Calculated properties

crystal; symmetry; system; method; remark; result
H3PO4-induced Si–O scission of Si(OH)3-OSi(NH2)3 (SiON cluster model) in water; -; 3 further explicit waters, etchant at 1 mol/L, associative path; LC-ωPBE-D3(BJ)/SMD//B3LYP-D4; "this method missed its lab check; the change with temperature is unreliable"; "log10 of the Eyring rate constant per bond (s⁻¹) at 80 °C and 1 M etchant 3.5; log10 of the Eyring rate constant per bond (s⁻¹) at 160 °C and 1 M etchant 4.8"
Be-doped SiGe (F-43m, 6.25% of Ge sites substituted, 1.5×10²¹ cm⁻³); -; ordered alloy, periodic array of neutral dopants, at the undoped r2SCAN lattice, no spin-orbit coupling; TASK on r2SCAN geometries; not checked against measurements; "L-valley offset from the conduction band edge in the undoped material 0.541 eV; L-valley energy shift with respect to the CB edge due to doping 0.051 eV"
low-cristobalite SiO2(101) with 4.9 single silanol groups per square nanometre; -; "reaction O-V(NMe2)3* → O-VH(NMe2)2* + MeN=CH2 (β-hydride elimination; following O-H* + V(NMe2)4 → O-V(NMe2)3* + HNMe2; the grafted V is bonded to one O of the surface), 1.63 nm² cell"; ωB97M-V//r2SCAN+rVV10 with a CCSD(T) cluster correction; "not checked against measurements; the reference surface isn't in its lowest form"; "activation energy relative to the initial point of the path 2.11 eV; reverse barrier from the adsorbed products 0.75 eV; overall barrier height, largest energy difference between any state and a later, higher one, counting desorption 2.38 eV"
4H-SiC; -; Cl(C)-Ga(Si), 4H polytype, charge +1, spin 1/2, on the hexagonal site of C and the hexagonal site of Si, about Cs symmetry, nucleus: Si with 4 C at 1.88 to 1.90 Å and 1 Si at 2.63 Å, 2.63 Å from the atom with the most spin, mean of 2 alike; HSE06 hybrid DFT; the isotropic part lacks core polarization; "²⁹Si A-tensor principal component of least magnitude -26.6 MHz; middle principal silicon-29 HFC value by magnitude -26.8 MHz; largest-magnitude principal value of the ²⁹Si hyperfine tensor -29.9 MHz"
(2×2) reconstruction of clean GaAs(111)B; -; reaction CBr4(g) → CBr3* + Br* (dissociative adsorption) at two atoms of one trimer (bare As and bare As), 1.66 nm² cell; r2SCAN+rVV10; not checked against measurements; "adsorption energy of the reactant before it reacts (negative values mean binding) -0.55 eV; reaction energy ΔE, separated reactants → product -0.92 eV"
CdTe; F-43m, #216; Al replacing Cd at a full screw dislocation, Burgers vector 1/2⟨110⟩, line along ⟨110⟩, core structure: shuffle set, in the middle of a six-membered ring, one defect per 18.5 Å of line; r2SCAN meta-GGA; -; "d_NN(Al) at the dislocation core, q = +1 2.64 Å; net atomic charge of Al at the dislocation core from Löwdin population analysis, charge state +1 0.23 e; core-centre distance of the minimum-energy site, charge +1 5.1 Å; percentage excess in Voronoi volume, in the pristine core, at its preferred site in charge state +1 -2.5 %"
surface reaction CF3C(O)CC(CF3)O_ads → CC(CF3)O_ads + CF3CO_ads over Ir(100); -; -; harmonic transition-state theory on r2SCAN+rVV10//rev-vdW-DF2; the same calculation in rev-vdW-DF2 missed its lab check on barriers; "decadic logarithm of the forward rate coefficient in s⁻¹ at 200 °C 1.7; decadic logarithm of the forward rate coefficient in s⁻¹ at 300 °C 3.7; decadic logarithm of the forward rate coefficient in s⁻¹ at 400 °C 5.1; log10(k_rev/s⁻¹) at 300 °C, per site at unit coverages 1.7"
CH3CHCH2* dissociation to CH2CHCH2* + H* on the TiN(100) surface exposing both N and Ti; -; -; optB88-vdW//rev-vdW-DF2; the same calculation in rev-vdW-DF2 missed its lab check; "E_a from the adsorbed reactant 1.17 eV; transition-state energy referenced to the vapor-phase reactant 0.55 eV"